Simulation summary

Q: What does LDA give for AlTaO4 [Pbcn] ((001)-plane biaxial strain: -1%) (remark: doubtful)?
A: The electron effective mass m* is 0.83 mₑ.